Calculated properties

1. Pt4Cu3Sn in I4/mmm: BEEF-vdW DOS near EF (about ±0.2 eV) 0.334 states/eV per atom
2. Ti6NO2 in P-31m: MGGAC DOS near EF (about ±0.2 eV) 0.620 states/eV per atom
3. PtIn2 in I4/mcm, (101) slab, 8.5 Å thick film: AM05 DOS near EF (about ±0.2 eV) 0.491 states/eV per atom
4. HfNiP in Pnma, (010) slab, 5.5 Å thick film: TM DOS near EF (about ±0.2 eV) 0.812 states/eV per atom
5. Co2Ni7 in P-31m, (11-20) slab, 8.5 Å thick film: DFT-LDA DOS near EF (about ±0.2 eV) 1.405 states/eV per atom, spin polarization near EF -73.85 %, maximum spin magnetic moment on a single atom 1.719 μB
6. MgTi4N5 in Immm, (001) surface, 14.9 Å film: r2SCAN meta-GGA DOS near EF (about ±0.2 eV) 0.391 states/eV per atom
7. CaNiPN in P4/nmm, (100) slab, 9.0 Å thick film: r2SCAN+rVV10 DOS near EF (about ±0.2 eV) 0.428 states/eV per atom
8. DyAl, (110) slab, approximately 10 Å thick, with Lu on the outermost Dy sites: WC DOS near EF (about ±0.2 eV) 4.469 states/eV per atom, spin polarization near EF -89.81 %, maximum spin magnetic moment on a single atom 4.729 μB
9. TaNiGe in Pnma, (010) slab, 5.6 Å thick film: DFT-LDA DOS near EF (about ±0.2 eV) 0.766 states/eV per atom
10. Zr2FeSi2 in P4/mbm: r2SCAN meta-GGA DOS near EF (about ±0.2 eV) 0.631 states/eV per atom
11. ZrTaCSn in P-3m1, (11-20) slab, 8.2 Å thick film: vdW-DF-C09 DOS near EF (about ±0.2 eV) 0.485 states/eV per atom
12. ScV2B6 in P6/mmm, (10-10) slab, 4.5 Å thick film: HSEsol DOS near EF (about ±0.2 eV) 0.360 states/eV per atom
13. TaNb4Ga3 in I4/mcm, (101) surface, 9.1 Å film: HSE06 hybrid DFT (remark: doubtful: the average over energy may be far from the value at the Fermi level itself, and can even change the other way) DOS near EF (about ±0.2 eV) 0.622 states/eV per atom
14. Fe3Pt in R-3m, (0001) surface, 5.2 Å film: HSE06 hybrid DFT DOS near EF (about ±0.2 eV) 0.355 states/eV per atom, spin polarization near EF -29.84 %, maximum spin magnetic moment on a single atom 3.247 μB
15. TiSnSe2Te2 in P2/m, 2D slab, 1 monolayer: HSE03+SOC (remark: doubtful: the k-mesh, or the interpolation on it, may be too coarse) DOS near EF (about ±0.2 eV) 0.201 states/eV per atom
16. Ta2VRu5 in Pbam, (100) slab, 10.7 Å thick film: BEEF-vdW DOS near EF (about ±0.2 eV) 0.782 states/eV per atom